Q: What does a model fitted to full electron-phonon transport (PBEsol, on bands fitted to HSE06's, with spin-orbit coupling) give for PtS2 (space group R-3m)?
A: The maximum n-type power factor (direction-averaged, from a model fitted to full matrix elements) is 37 μW/(cm K²).

Task: estimate the a model fitted to full electron-phonon transport (PBEsol, on bands fitted to HSE06's, with spin-orbit coupling) result for AcAlO3 (space group Pm-3m).
Answer: maximum n-type power factor (direction-averaged, from a model fitted to full matrix elements) 5.5 μW/(cm K²)

Task: estimate the a model fitted to full electron-phonon transport (PBEsol, on bands fitted to HSE06's) result for NaSrP (space group P-62m).
Answer: maximum n-type power factor (direction-averaged, from a model fitted to full matrix elements) 2.8 μW/(cm K²)

Q: What does a model fitted to full electron-phonon transport (PBEsol, on bands fitted to HSE06's) give for K2NaAlAs2 (space group Ibam)?
A: The maximum n-type power factor (direction-averaged, from a model fitted to full matrix elements) is 3.8 μW/(cm K²).

Q: What does a model fitted to full electron-phonon transport (PBEsol, on bands fitted to HSE06's) give for SrZnO2 (space group Pnma)?
A: The maximum n-type power factor (direction-averaged, from a model fitted to full matrix elements) is 2.6 μW/(cm K²).

Q: What does a model fitted to full electron-phonon transport (PBEsol, on bands fitted to HSE06's, with spin-orbit coupling) give for Ag2SiSe3 (space group Cc)?
A: The maximum n-type power factor (direction-averaged, from a model fitted to full matrix elements) is 7.3 μW/(cm K²).

Task: estimate the a model fitted to full electron-phonon transport (PBEsol, on bands fitted to HSE06's) result for zinc-blende BeS (space group F-43m).
Answer: maximum n-type power factor (direction-averaged, from a model fitted to full matrix elements) 49 μW/(cm K²)

Q: What does a model fitted to full electron-phonon transport (PBEsol, on bands fitted to HSE06's) give for CsAsCl4 (space group P21)?
A: The maximum n-type power factor (direction-averaged, from a model fitted to full matrix elements) is 3.8 μW/(cm K²).

Q: What does a model fitted to full electron-phonon transport (PBEsol, on bands fitted to HSE06's) give for ordered In0.5Ga0.5AlO3 (space group C2/c)?
A: The maximum n-type power factor (direction-averaged, from a model fitted to full matrix elements) is 3.1 μW/(cm K²).

Task: estimate the a model fitted to full electron-phonon transport (PBEsol, on bands fitted to HSE06's, with spin-orbit coupling) result for ZnBeTe2 (space group P-4m2).
Answer: maximum n-type power factor (direction-averaged, from a model fitted to full matrix elements) 6.5 μW/(cm K²)

Q: What does a model fitted to full electron-phonon transport (PBEsol, on bands fitted to HSE06's) give for KNdO2 (space group R-3m)?
A: The maximum n-type power factor (direction-averaged, from a model fitted to full matrix elements) is 6.7 μW/(cm K²).

Task: estimate the a model fitted to full electron-phonon transport (PBEsol, on bands fitted to HSE06's) result for CaSeO4 (space group I41/a).
Answer: maximum n-type power factor (direction-averaged, from a model fitted to full matrix elements) 1.8 μW/(cm K²)

Q: What does a model fitted to full electron-phonon transport (PBEsol, on bands fitted to HSE06's) give for Ba2Sc2O5 (space group Pbam)?
A: The maximum n-type power factor (direction-averaged, from a model fitted to full matrix elements) is 1.9 μW/(cm K²).

Task: estimate the a model fitted to full electron-phonon transport (PBEsol, on bands fitted to HSE06's) result for AgAlO2 (space group P63/mmc).
Answer: maximum n-type power factor (direction-averaged, from a model fitted to full matrix elements) 7.3 μW/(cm K²)

Q: What does a model fitted to full electron-phonon transport (PBEsol, on bands fitted to HSE06's) give for BaS3 (space group P-421m)?
A: The maximum n-type power factor (direction-averaged, from a model fitted to full matrix elements) is 4.2 μW/(cm K²).

Q: What does a model fitted to full electron-phonon transport (PBEsol, on bands fitted to HSE06's) give for BaCeN2 (space group P63/mmc)?
A: The maximum n-type power factor (direction-averaged, from a model fitted to full matrix elements) is 12 μW/(cm K²).